Ba3Sc2ZrO9 (P-3m1) was studied in LDA (remark: doubtful: it includes the strain energy of another functional's geometry), where its formation enthalpy equals -3.55 eV per atom.
Pb5STe4 (R-3m, #166) was studied in MACE-MPA-0 (machine-learned potential), where its formation enthalpy equals -0.44 eV per atom.